Calculated properties

Task: estimate the DFT-r2SCAN result for Y5Cu2In in I4/mcm.
Answer: magnitude of e²qQ/h at the In site 90.9 MHz and highest pure quadrupole resonance frequency of indium 15.1 MHz

Q: What does r²SCAN+rVV10 give for NaLi<sub>2</sub>TlI<sub>4</sub> in I-42m?
A: The magnitude of e²qQ/h at the Li site is 0.038 MHz, the highest pure quadrupole resonance frequency of lithium is 0.019 MHz, the principal EFG component V<sub>zz</sub> at the Tl site is -5.63 ×10²¹ V/m², the η<sub>Q</sub>(Tl) is 0.00, the principal EFG component V<sub>zz</sub> at the I site is -7.19 ×10²¹ V/m² and the η<sub>Q</sub>(I) is 0.48.

Q: What does DFT-r2SCAN give for La2Co15Cu2 in R-3m?
A: The magnitude of e²qQ/h at the Cu site is 13.5 MHz and the highest pure quadrupole resonance frequency of copper is 6.77 MHz.

Q: What does DFT-r2SCAN give for LaNiPd in P-6m2?
A: The magnitude of e²qQ/h at the Ni site is 2.71 MHz, the highest pure quadrupole resonance frequency of nickel is 1.35 MHz, the principal EFG component V<sub>zz</sub> at the Pd site is 5.44 ×10²¹ V/m², the η<sub>Q</sub>(Pd) is 0.00, the magnitude of e²qQ/h at the Pd site is 86.9 MHz and the highest pure quadrupole resonance frequency of palladium is 26.1 MHz.

Q: What does DFT-r2SCAN give for TaNbMnRu in P4mm?
A: The magnitude of e²qQ/h at the Nb site is 0.622 MHz, the highest pure quadrupole resonance frequency of niobium is 0.104 MHz, the principal EFG component V<sub>zz</sub> at the Mn site is 0.89 ×10²¹ V/m², the η<sub>Q</sub>(Mn) is 0.00, the magnitude of e²qQ/h at the Mn site is 7.07 MHz and the highest pure quadrupole resonance frequency of manganese is 2.12 MHz.

Task: estimate the DFT-r2SCAN result for Sc<sub>4</sub>Ru<sub>2</sub>ZnSn in R-3m.
Answer: magnitude of e²qQ/h at the Zn site 0.511 MHz, highest pure quadrupole resonance frequency of zinc 0.153 MHz, principal EFG component V<sub>zz</sub> at the Sn site 0.58 ×10²¹ V/m² and η<sub>Q</sub>(Sn) 0.00

Q: What does DFT-r2SCAN give for La<sub>2</sub>MgPd<sub>4</sub>P<sub>3</sub> in P-4m2?
A: The magnitude of e²qQ/h at the Mg site is 0.689 MHz and the highest pure quadrupole resonance frequency of magnesium is 0.207 MHz.

Q: What does r²SCAN+U give for Gd<sub>2</sub>Mn<sub>2</sub>O<sub>7</sub> in Fd-3m?
A: The magnitude of e²qQ/h at the Mn site is 18.1 MHz and the highest pure quadrupole resonance frequency of manganese is 5.44 MHz.

Q: What does DFT-r2SCAN give for CsHgAsO4 in P-1?
A: The magnitude of e²qQ/h at the As site is 60.4 MHz and the highest pure quadrupole resonance frequency of arsenic is 34.3 MHz.

Task: estimate the DFT-r2SCAN result for GdCuSnSe<sub>2</sub>S in Cmcm.
Answer: magnitude of e²qQ/h at the Cu site 3.96 MHz, highest pure quadrupole resonance frequency of copper 2.02 MHz, principal EFG component V<sub>zz</sub> at the Sn site -4.35 ×10²¹ V/m², η<sub>Q</sub>(Sn) 0.25, principal EFG component V<sub>zz</sub> at the Se site 3.79 ×10²¹ V/m² and η<sub>Q</sub>(Se) 0.96

Task: estimate the DFT-r2SCAN result for Ca<sub>2</sub>CuGe in P2<sub>1</sub>/m.
Answer: magnitude of e²qQ/h at the Ge site 20.6 MHz and highest pure quadrupole resonance frequency of germanium 3.36 MHz

Q: What does DFT-r2SCAN give for KTl<sub>3</sub>Be<sub>2</sub>F<sub>8</sub> in P-3m1?
A: The magnitude of e²qQ/h at the Be site is 0.069 MHz and the highest pure quadrupole resonance frequency of beryllium is 0.035 MHz.

Task: estimate the r²SCAN+rVV10 result for Fr2LiAlBi2 in Ibam.
Answer: magnitude of e²qQ/h at the Bi site 317 MHz and highest pure quadrupole resonance frequency of bismuth 52.7 MHz

Q: What does DFT-r2SCAN give for Ti<sub>8</sub>AlGe<sub>2</sub> in C2/m?
A: The magnitude of e²qQ/h at the Ge site is 25.1 MHz and the highest pure quadrupole resonance frequency of germanium is 4.08 MHz.

Q: What does r²SCAN+rVV10 give for Cs<sub>3</sub>Bi<sub>3</sub>SnS<sub>8</sub> in R-3m?
A: The magnitude of e²qQ/h at the Bi site is 43.3 MHz, the highest pure quadrupole resonance frequency of bismuth is 6.77 MHz, the principal EFG component V<sub>zz</sub> at the Sn site is 1.60 ×10²¹ V/m² and the η<sub>Q</sub>(Sn) is 0.00.

Q: What does r²SCAN+U give for MnAsO<sub>4</sub>·H<sub>2</sub>O in C2/c?
A: The magnitude of e²qQ/h at the H site is 0.214 MHz, the highest pure quadrupole resonance frequency of hydrogen is 0.165 MHz, the principal EFG component V<sub>zz</sub> at the As site is -1.92 ×10²¹ V/m², the η<sub>Q</sub>(As) is 0.53, the magnitude of e²qQ/h at the As site is 14.4 MHz and the highest pure quadrupole resonance frequency of arsenic is 7.54 MHz.

Q: What does r²SCAN+rVV10 give for C<sub>10</sub>H<sub>16</sub>CuIN<sub>4</sub>S<sub>2</sub> in C2/c?
A: The magnitude of e²qQ/h at the S site is 37.3 MHz, the highest pure quadrupole resonance frequency of sulfur is 19.5 MHz, the principal EFG component V<sub>zz</sub> at the I site is 22.5 ×10²¹ V/m², the η<sub>Q</sub>(I) is 0.35, the magnitude of e²qQ/h at the I site is 374 MHz and the highest pure quadrupole resonance frequency of iodine is 110 MHz.

Q: What does DFT-r2SCAN give for Cs<sub>2</sub>TiOF<sub>4</sub> in Cmcm?
A: The magnitude of e²qQ/h at the O site is 0.557 MHz, the highest pure quadrupole resonance frequency of oxygen is 0.162 MHz, the principal EFG component V<sub>zz</sub> at the F site is 4.54 ×10²¹ V/m² and the η<sub>Q</sub>(F) is 0.17.

Q: What does DFT-r2SCAN give for MgPt7Sb2 in I4/mmm?
A: The magnitude of e²qQ/h at the Sb site is 46.0 MHz and the highest pure quadrupole resonance frequency of antimony is 13.8 MHz.

Q: What does DFT-r2SCAN give for TaAl in Cmmm?
A: The magnitude of e²qQ/h at the Al site is 9.39 MHz and the highest pure quadrupole resonance frequency of aluminum is 2.81 MHz.

Q: What does r²SCAN+U give for K3Cr(AsO4)2 in P-3m1?
A: The magnitude of e²qQ/h at the As site is 69.3 MHz and the highest pure quadrupole resonance frequency of arsenic is 34.7 MHz.

Q: What does DFT-r2SCAN give for ScZrSeS in R3m?
A: The magnitude of e²qQ/h at the S site is 1.45 MHz and the highest pure quadrupole resonance frequency of sulfur is 0.727 MHz.

Q: What does r²SCAN+rVV10 give for RbAc2CuS4 in Cmcm?
A: The magnitude of e²qQ/h at the Cu site is 4.53 MHz, the highest pure quadrupole resonance frequency of copper is 2.35 MHz, the principal EFG component V<sub>zz</sub> at the Ac site is 3.11 ×10²¹ V/m² and the η<sub>Q</sub>(Ac) is 0.18.

Q: What does DFT-r2SCAN give for Sc2TaPt9 in P4/mmm?
A: The magnitude of e²qQ/h at the Ta site is 245 MHz and the highest pure quadrupole resonance frequency of tantalum is 52.5 MHz.

Q: What does r²SCAN+rVV10 give for Ba6PdSb2 in P-62m?
A: The magnitude of e²qQ/h at the Sb site is 21.1 MHz and the highest pure quadrupole resonance frequency of antimony is 6.33 MHz.

Q: What does DFT-r2SCAN give for Tb<sub>3</sub>CuGeSe<sub>7</sub> in P6<sub>3</sub>?
A: The magnitude of e²qQ/h at the Ge site is 6.58 MHz and the highest pure quadrupole resonance frequency of germanium is 1.10 MHz.

Task: estimate the DFT-r2SCAN result for HfTa<sub>2</sub>Ir<sub>9</sub> in P4/mmm.
Answer: magnitude of e²qQ/h at the Ta site 65.3 MHz and highest pure quadrupole resonance frequency of tantalum 14.0 MHz

Task: estimate the r²SCAN+U result for MgMnP<sub>2</sub>O<sub>7</sub> in P-1.
Answer: magnitude of e²qQ/h at the Mn site 59.6 MHz and highest pure quadrupole resonance frequency of manganese 17.9 MHz

Q: What does DFT-r2SCAN give for Nb<sub>2</sub>IrGa in Pmmm?
A: The magnitude of e²qQ/h at the Ga site is 25.5 MHz and the highest pure quadrupole resonance frequency of gallium is 14.7 MHz.

Q: What does r²SCAN+rVV10 give for NbVS<sub>4</sub> in Pm?
A: The magnitude of e²qQ/h at the V site is 6.11 MHz and the highest pure quadrupole resonance frequency of vanadium is 1.26 MHz.

Task: estimate the DFT-r2SCAN result for LaTi<sub>2</sub>Co<sub>2</sub> in I4/mmm.
Answer: magnitude of e²qQ/h at the Ti site 30.5 MHz, highest pure quadrupole resonance frequency of titanium 6.54 MHz, principal EFG component V<sub>zz</sub> at the Co site -3.61 ×10²¹ V/m², η<sub>Q</sub>(Co) 0.00, magnitude of e²qQ/h at the Co site 36.7 MHz and highest pure quadrupole resonance frequency of cobalt 7.87 MHz

Task: estimate the r²SCAN+U result for NaZnVF6 in P-31c.
Answer: magnitude of e²qQ/h at the Zn site 6.47 MHz, highest pure quadrupole resonance frequency of zinc 1.94 MHz, principal EFG component V<sub>zz</sub> at the V site 9.30 ×10²¹ V/m², η<sub>Q</sub>(V) 0.00, magnitude of e²qQ/h at the V site 11.7 MHz and highest pure quadrupole resonance frequency of vanadium 2.50 MHz